DFT results

Compound, Symmetry, Method, Remark, Result
SrCa2Zn2, Cmmm, r2SCAN, -, Zn 3d orbital occupancy per atom 10; EF-referenced center of mass of the occupied Zn 3d partial DOS -7.34 eV
CaScPt, Pnma, r2SCAN, "metallic, and in good metals electrons carry most of the heat", B/G 3.05; P-wave velocity VP 3.86 km s⁻¹; shear-wave speed cs 1.85 km s⁻¹; average sound velocity 2.08 km s⁻¹; ΘD 216 K; amorphous limit of the lattice thermal conductivity 0.52 W m⁻¹ K⁻¹
GaAcSe2, P21/m, r²SCAN+rVV10, -, electron effective mass mn* (density of states) 0.77 m0; NC (300 K) 1.7e+19 cm⁻³; energy separation between the two lowest conduction bands 0.24 eV; effective mass (holes) 0.72 m0; hole density-of-states effective mass 2.4 m0; effective density of states in the valence band at 300 K 9.3e+19 cm⁻³
C30H16Cl2CuN4O4, P-1, r²SCAN+rVV10, -, me*[010] 2.1 m0
Pt5MnMg4, P4/mmm, r2SCAN, -, worst-axis ρ0λ 19.3 ×10⁻¹⁶ Ω m²
C2H7FeO8P, P21/c, r²SCAN+U+rVV10, -, B/G 1.93; P-wave velocity VP 5.59 km s⁻¹; shear-wave speed cs 3.09 km s⁻¹; average sound velocity 3.44 km s⁻¹; ΘD 504 K; amorphous limit of the lattice thermal conductivity 1.6 W m⁻¹ K⁻¹
Zr2YCa3N6, C2/m, r2SCAN, -, interband ε2 at 3 eV 4.4; interband ε2 at 5 eV 3.1
Sr3AsBrCl2, P4/mmm, r²SCAN+rVV10, -, ΔHf -2.29 eV/atom
Cd3Zn3(BO3)4, R3, HSE06, -, calculated bandgap energy 3.85 eV
Al3GaY3, Imm2, r2SCAN, -, worst-axis ρ0λ 39.6 ×10⁻¹⁶ Ω m²; degree of spin polarization of the current 23 %
Zr3MnGa3Ge2, P-62m, r2SCAN, -, calculated bandgap energy 0.00 eV
AuZr4C2P, P-6m2, r2SCAN, -, intraband plasma frequency 2.91 eV; Fermi velocity vF (rms) 3.69 ×10⁵ m/s; resistivity–mean free path product (ρλ) 23.7 ×10⁻¹⁶ Ω m²; lowest free-carrier plasma energy 1.71 eV; maximum Drude plasma frequency 3.36 eV; ρ × λ (best axis) 17.1 ×10⁻¹⁶ Ω m²
MnScC2, P63/mmc, r2SCAN, -, absolute value of eQV_zz/h at the manganese nucleus 6.48 MHz; highest Mn NQR frequency 1.87 MHz; carbon electric field gradient (Vzz) -0.43 ×10²¹ V/m²; (Vxx − Vyy)/Vzz at the C site 0.09
SrCa3Cu2O6, Cm, HSE06, -, largest sphere-integrated Cu moment magnitude 0.64 Bohr magnetons
Zr4Cu3Au, Pmm2, r2SCAN, -, 4d-projected local density of states at the Fermi level per eV per zirconium atom 1.36; 3d-projected local density of states at the Fermi level per eV per copper atom 0.17; 5d-projected local density of states at the Fermi level per eV per gold atom 0.12
Y6CoRh5, Cmmm, r2SCAN, -, intraband plasma frequency 3.03 eV; Fermi velocity vF (rms) 4.62 ×10⁵ m/s; resistivity–mean free path product (ρλ) 27.6 ×10⁻¹⁶ Ω m²; lowest free-carrier plasma energy 2.72 eV; maximum Drude plasma frequency 3.41 eV; ρ × λ (best axis) 22.1 ×10⁻¹⁶ Ω m²